Bi₂CaO₆ (No. 162) by DFT (r2SCAN) -> crystallographic density Dx 6.94 g/cm³, energy relative to competing phases 28 meV atom⁻¹, E_coh per atom 4.11 eV/atom
CoSnY (No. 62) by DFT (r2SCAN) -> crystallographic density Dx 7.00 g/cm³, energy relative to competing phases 66 meV atom⁻¹, E_coh per atom 4.54 eV/atom, electronic DOS g(EF) 0.53 per eV per atom
SiZr₂ (No. 140) by optB86b-vdW -> crystallographic density Dx 6.08 g/cm³, energy relative to competing phases -36 meV atom⁻¹, electronic DOS g(EF) 0.51 per eV per atom; vs measured: density = 5.99 g/cm³
CdMnSn2O6 (R3) by DFT (r2SCAN) -> crystallographic density Dx 6.66 g/cm³, energy relative to competing phases 26 meV atom⁻¹, E_coh per atom 4.54 eV/atom